Calculated properties

When a Ga vacancy decorated with H near the interface of a pseudomorphic Al0.25Ga0.75N layer on GaN(0001) (4.2 Å into the Al0.25Ga0.75N from interface 1, the Ga face, (0001), of GaN against Al0.25Ga0.75N) is calculated with HISS (remark: one site in one model; shallow levels aren't counted; the defect moves or rebonds away from this site; a broken-symmetry spin state), the stable charge with the Fermi level at the VBM of GaN is 4 e and the stable charge with the Fermi level at the CBM of GaN is -2 e. We ran BEEF-vdW on rescaled rev-vdW-DF2 geometries on Ni in place of one Si atom in the top plane of the Si/Ti-terminated Ti5Si3(0001) surface (remark: the same calculation in rev-vdW-DF2 missed its lab check on pure metals) and found that its substitution energy (Ni taken from ferromagnetic solid Ni, Si returned to solid Si) is 1.38 eV and its segregation energy (from the like site 5.1 Å deep, negative if this site is favored) is -0.24 eV. When a freestanding (001)-oriented monoclinic ZrO2 (P21/c) thin film with a thickness of 6 cation layers (p(2×1), clean surfaces, 1 Ge on Zr sites per 54 Å², dopants in the central layers) is calculated with PBEsol on r2SCAN+rVV10 geometries (remark: not checked against measurements; the doped film is only metastable), the solution energy (taking up rutile GeO2 and giving off monoclinic ZrO2) is 0.550 eV per Ge and the magnitude of the change on doping in the vacuum-level step is 0.14 eV. When the reaction Co(tmeda)Cl2* → Co(tmeda)Cl* + Cl* on Si-terminated CoSi2(111) precovered with 6.1 I per nm² (1.49 nm² cell, tmeda: tetramethylethylenediamine) is calculated with harmonic transition-state theory on r2SCAN+rVV10//rev-vdW-DF2 (remark: the same calculation in rev-vdW-DF2 missed its lab check on clean surfaces' barriers; the layer rearranges into a higher form than its reference, and a lower one may exist; the search may have missed a lower arrangement of the layer; any barrier to entering the layer is left out; no saddle, and the path may rise further; may be too fast, as any rise to the separated fragments isn't counted), the log10 of the reaction probability per collision from the gas (300 °C, if the layer doesn't block it) is -7.6. We ran r2SCAN ΔSCF on r2SCAN+rVV10 geometries on a surface Cu atom (bonded to 9 Cu, and to N of the adsorbate; 0.4 Å above the adsorbate-free surface's top heavy atom; one of 3 alike) beside intact adsorbed ZrCp(NMe2)3 on bare (111)-oriented copper surface (areal coverage of 0.67 per square nanometer) (remark: its lab check passed, but had no case like this) and found that its core-level Cu 2p3/2 binding energy (from the Fermi level, calibrated to one measured line) is 932.58 eV, its core-level Cu 2p3/2 binding-energy shift (relative to the substrate's own line) is -0.22 eV, its initial-state part of the Cu 2p3/2 shift (relative to the substrate's own line) is -0.17 eV and its final-state (screening) part of the Cu 2p3/2 shift (relative to the substrate's own line) is -0.05 eV. We ran HSE06 on r2SCAN geometries on an In atom (with a share of the trapped electrons; neighbours O at 2.08, 2.28, 2.34 and 2.40 Å; nearest metal Ga at 2.79 Å; 4.92 Å from the defect) at interstitial H (charge -1; as a hydroxyl; nearest metals Ga at 2.3 Å, Ga at 2.6 Å, Zn at 2.6 Å, Ga at 2.7 Å and In at 2.9 Å) in amorphous In-Ga-Zn oxide (In:Ga:Zn = 3:2:1) (remark: such values missed their lab check, which had only other elements; a learned potential made the glass; it may ionize in a larger cell; metals trap two of the electrons, and in HSE06 such forms are almost never as stable as charge +1) and found that its quadrupole coupling C_Q of ¹¹⁵In is -325 MHz and its field-gradient asymmetry η is 0.61. When an α-In2Se3-type monolayer of Al2Se2Te (Se-Al-Te-Al-Se from the bottom) (in a form with sixfold metals and the middle anion off-centre, on the polar form's lattice) is calculated with LDA (remark: not checked against measurements; the gap closes away from the polar form, so it's sensitive to the k-mesh), the energy relative to the polar form is -97.63 meV per 5-atom cell. When the gas-phase dissociation LaCl3(OMe2) → LaCl3 + Me2O is calculated with CCSD(T)//ωB97X-D3(BJ) (remark: not checked against measurements), the bond dissociation energy at 0 K is 1.25 eV. We ran HSE06 on r2SCAN geometries on an O atom (bonded to 3 Ga; 3.82 Å from the defect) at an O vacancy holding one H (charge +1; as H on metal; the missing O was bonded to 2 Ga and 1 Zn; nearest metals Ga at 1.8 Å, Ga at 2.2 Å, Zn at 2.4 Å, Ga at 2.9 Å and Ga at 3.1 Å) in amorphous Ga-Zn oxide (Ga:Zn = 5:1) (remark: such values missed their lab check; a learned potential made the glass) and found that its quadrupole coupling C_Q of ¹⁷O is 4.52 MHz. When the gas-phase dissociative ionization e⁻ + LaCl2(NHtBu) → LaCl2⁺ + NHtBu + 2 e⁻ is calculated with B2GP-PLYP-D3(BJ)//ωB97X-D3(BJ) (remark: not checked against measurements), the thermochemical threshold energy at 0 K is 9.97 eV. When the wet-etch step in which aqueous F⁻ breaks the Ge-O bond of the GeO2 cluster model Ge(OH)3-OGe(OH)3 (explicit solvation by 4 further H2O, 1 mol dm⁻³ etchant, associative mechanism as an alternative to the lowest route found) is calculated with LC-ωPBE-D3(BJ)/SMD//B3LYP-D4 (remark: this method missed its lab check), the Gibbs energy barrier at 25 °C (largest rise from the reactants or any minimum reached first) is 67.2 kJ/mol. We ran rev-vdW-DF2 on Co2Si(s) growth from Co2(CO)8 and SiH2I2 vapors with 8 CO and 2 HI as gaseous by-products per formula unit (remark: this method missed its lab check, putting depositions too far uphill) and found that its electronic reaction energy is 6.23 eV, its reaction free energy with each gas at 1 bar (200 °C) is 0.32 eV, its reaction free energy with each gas at 1 bar (300 °C) is -0.80 eV and its reaction free energy with each gas at 1 bar (400 °C) is -1.90 eV. When V_O with added F near the a-ZrO2/a-Al2O3 interface (1.9 Å into the a-Al2O3 from interface 1) is calculated with HSE06 (remark: one site in one model; a lower structure may be missing; not checked against measurements), the passivation reaction energy (negative if exothermic) exchanging atoms with F2 molecules (Fermi level at mid-gap of amorphous ZrO2) is -3.13 eV and the passivation reaction energy (negative if exothermic) from HF, releasing 1/2 H2 (Fermi level at mid-gap of amorphous ZrO2) is -0.22 eV. We ran PBEsol on HSE06 geometries on Sc on Si's site next to vanadium (V, which isn't a vacancy) on Si's site in 4H-SiC (P63mc) (4H polytype, charge -1, spin 1/2, on the quasi-cubic site of Si and the quasi-cubic site of Si, about C1 symmetry, nucleus: Si with 4 C at 1.86 to 1.89 Å, 3.07 Å from the atom with the most spin, mean of 2 alike) and found that its net spin on the atom (in its Voronoi cell) is 0.011 electrons. When the aqueous cleavage of the Si-O bond of Si(OSiH3)(CH3)2-OSiH3 (a cluster model of a low-k organosilicate) by HF with HCl (3 further explicit waters, etchant at 1 mol/L, its parts already together, associative path) is calculated with LC-ωPBE-D3(BJ)/SMD//B3LYP-D4 (remark: this method missed its lab check), the Gibbs energy of the reactant complex relative to the separated reactants (25 °C) is 29.3 kJ/mol, the Gibbs energy of the first transition state relative to the separated reactants (Si-F forms and 3 H transfers, 25 °C) is 80.9 kJ/mol, the Gibbs energy of the intermediate relative to the separated reactants (adduct, 25 °C) is 73.7 kJ/mol and the Gibbs energy of the product complex relative to the separated reactants (25 °C) is 23.8 kJ/mol. We ran r2SCAN+rVV10 on a normal Si-O bond in the near-interface region of the SiO2/Si(001) stack (0.7 Å into the amorphous SiO2 from interface 1, total charge 0, reaction: among the atoms of Si-O + HCl, a step that breaks Cl-H and forms Si-Cl and O-H) (remark: one path at one site in one model; not checked against measurements) and found that its reaction energy (final less initial state) is 1.45 eV. We ran B3LYP-D4/C-PCM on the second intermediate in the aqueous cleavage of the Si-N bond of Si(OPO(OH)2)(OH)2-NHSiH3 (a cluster model of nitride in phosphoric acid) by two HF (3 further explicit waters, etchant at 1 mol/L, its parts already together, associative path; at this point: adduct) and found that its Si-N distance (bond to the leaving group) is 1.953 Å, its Si-F distance (new bond) is 1.711 Å and its angle between the new bond and the bond to the leaving group is 178 degrees. We ran rev-vdW-DF2 on the band of the Si-H stretch of SiH bonded to three Si (one mode per cell) at the reacting site after the step SiH2Cl2(g) → SiH2Cl* + Cl* (at two neighbouring top atoms (bare Si and bare Si)) on otherwise H-saturated Si(111) surface (computational cell 1.2 nm² in area) (remark: the product may have lower forms) and found that its mean length of the stretching bonds is 1.503 Å. When a supported Au_4 cluster on 1L PtSe2 (1T polytype) (lowest-energy structure lying parallel to the surface) is calculated with r2SCAN+rVV10, the shortest Au-Au distance within the cluster is 2.63 Å, the shortest distance to a surface Se atom is 2.52 Å, the net Bader charge on the cluster is -0.09 e, the net Hirshfeld spin moment on the cluster is 0.0 μB and the adhesion energy against the free cluster frozen in this shape (positive if bound) is 2.38 eV. When an O atom (bonded to 1 In and 2 Ga; 2.46 Å from the defect) at an O vacancy holding two H (charge 0; as two H on metals; the missing O was bonded to 2 In, 1 Ga and 1 Zn; nearest metals In at 2.0 Å, In at 2.2 Å, Ga at 2.3 Å, Zn at 2.8 Å and Ga at 3.3 Å) in amorphous In-Ga-Zn oxide (In:Ga:Zn = 3:1:2) is calculated with r²SCAN (remark: such values missed their lab check; a learned potential made the glass; includes a lasting rearrangement of the glass), the quadrupole coupling C_Q of ¹⁷O is 3.68 MHz and the field-gradient asymmetry η is 0.48. When the reaction H2O* + O* → 2 OH* on Al/Co-terminated CoAl(110) precovered with 6.6 AlCl per nm² (slab area 0.91 × 10⁻¹⁴ cm² per cell) is calculated with RPBE//rev-vdW-DF2 (remark: not checked against measurements; an adsorbed state may be short-lived), the reaction energy (each species adsorbed separately) is -0.16 eV. We ran LAK on r2SCAN geometries on an In atom (bonded to 5 O; 3.58 Å from the defect) at interstitial H (charge -1; as a hydroxyl; nearest metals Zn at 2.6 Å, Zn at 2.7 Å, In at 2.7 Å, Ga at 3.0 Å and Zn at 3.2 Å) in a-InGaZnO (In:Ga:Zn = 2:1:2) (remark: such values missed their lab check, which had only other elements; a learned potential made the glass; it may ionize in a larger cell; metals trap two of the electrons, and in HSE06 such forms are almost never as stable as charge +1; includes a lasting rearrangement of the glass) and found that its quadrupole coupling C_Q of ¹¹⁵In is -120 MHz. We ran r2SCAN+rVV10 on rev-vdW-DF2 geometries on an ordered monolayer of the sulfonic acid C10H5F17O3S (R-SO3H → RSO3* + H*, R = 1H,1H,2H,2H-perfluorodecyl, H* on a surface anion) on bare MgO(100) (remark: not checked against measurements; a small difference, which magnifies errors) and found that its reaction energy per added molecule (on going from 2.84 to 3.25 per nm², negative if favourable) is -3.5 eV and its reaction energy per added molecule (on going from 3.25 to 3.79 per nm², negative if favourable) is -4.0 eV. We ran PBEsol ΔSCF on r2SCAN geometries on C_O–Cu_i in corundum (Al2O3) (charge -1, atom: Cu with 1 C at 1.89 Å, 5 O at 2.02 to 2.32 Å and 2 Al at 2.16 to 2.21 Å, part of the defect) (remark: such values missed their lab check, which had only other elements) and found that its core-level Cu 2p binding-energy shift (relative to Cu on Al's site at charge -2) is 1.56 eV. When a neutral Bi atom on Si's site in clean Si(001)-2×1, strained by +3.0% in its plane (2.51 nm² cell) is calculated with RPBE//r2SCAN+rVV10 (remark: r2SCAN+rVV10 missed its lab check; a bare dimer is flat rather than buckled in some state; a structure isn't fully relaxed; on this stretched face a flat dimer may be lower; the reference has a trapped carrier, so it depends on that one's depth), the segregation energy from the ninth atomic layer to the top atomic layer (negative if favourable) is -1.95 eV. When gaseous W(CO)4(thf)⁺ (cation of: tetracarbonyl(tetrahydrofuran)tungsten) is calculated with ωB97M-V//ωB97X-D3(BJ), the ground-state spin multiplicity is 2. We ran r²SCAN on interstitial Ni at the perfect screw dislocation in GaAs (gallium arsenide) (F-43m, cubic) (Burgers vector 1/2⟨110⟩, line along ⟨110⟩, core structure: glide set, reconstructed with a double period, one defect per 16.0 Å of line) (remark: this method missed its lab check in Si) and found that its binding energy to the dislocation (positive if they attract, Fermi level 0.14 eV above the valence band) is 1.06 eV and its binding energy to the dislocation (positive if they attract, Fermi level 0.79 eV above the valence band) is 1.09 eV. When Mn on B's site in cubic BAs (F-43m) (net spin 4 μB at charge 0 and 5 μB at charge -1) is calculated with HSE06, the mass-weighted displacement ΔQ between the charge states (0/-1) is 1.29 amu^½ Å and the largest displacement of an atom between the charge states (0/-1) is 0.06 Å. When the nearest metal to an H on metal at an O vacancy holding two H (charge 0) in amorphous ternary oxide containing indium and gallium in a mole ratio of 1 to 5 is calculated with HSE06 on r2SCAN geometries (remark: such values missed their lab check; a learned potential made the glass; some sites include a lasting rearrangement of the glass), the size of the quadrupole coupling C_Q of ⁷¹Ga (mean over 16 sites where that is Ga) is 22.8 MHz, the size of the quadrupole coupling C_Q of ⁷¹Ga (lowest of 16 sites where that is Ga) is 10.8 MHz, the size of the quadrupole coupling C_Q of ⁷¹Ga (highest of 16 sites where that is Ga) is 35.1 MHz, the scatter (1σ) of the size of the quadrupole coupling C_Q of ⁷¹Ga (over 16 sites where that is Ga) is 7.6 MHz, the size of the quadrupole coupling C_Q of ⁷¹Ga (mean over the 5 sites where it's bonded to 3 O and 1 H) is 24.3 MHz and the size of the quadrupole coupling C_Q of ⁷¹Ga (mean over the 10 sites where it's bonded to 4 O and 1 H) is 21.0 MHz. When an O atom (neighbours Ga at 1.91 Å (which has 4 O), Ga at 1.92 Å (4 O), Ga at 1.98 Å (4 O); 2.19 Å from the defect) at an O vacancy (charge +2; the missing O was bonded to 3 Ga; nearest metals Ga at 1.8 Å, Ga at 1.8 Å, Ga at 2.3 Å, Zn at 3.3 Å and Zn at 3.4 Å) in amorphous ternary oxide containing gallium and zinc in a mole ratio of 1 to 1 is calculated with LAK with a full core hole on r2SCAN geometries (remark: such values missed their lab check; a learned potential made the glass; includes a lasting rearrangement of the glass), the shift of the onset of the O K-edge absorption (relative to the same atom without the defect) is 0.16 eV and the shift of the centroid of the O K-edge absorption (relative to the same atom without the defect) is -0.34 eV. When the ligand transfer F* + AlCl(CH3)2 → Cl* + AlF(CH3)2, which hands Cl to a top Zr atom (originally bonded to 6 F) on amorphous ZrF4 (1.39 nm² cell) is calculated with r2SCAN+rVV10 (remark: not checked against measurements; one site of one small amorphous model), the adsorption energy before reaction (negative if bound) is -1.64 eV, the reaction energy (from the separated reactants to the separated products) is 0.04 eV, the reaction energy (from the separated reactants to the adsorbed products, before desorption) is -1.57 eV and the desorption energy of the gaseous product is 1.61 eV. We ran RPBE//rev-vdW-DF2 on the reaction Me-amd* → CH3NC(CH3)NCH2* + H* on Al-terminated Ni2Al3(10-11) (Me-amd: N,N'-dimethylacetamidinate) (remark: not checked against measurements) and found that its reaction energy (each species adsorbed separately) is -0.09 eV.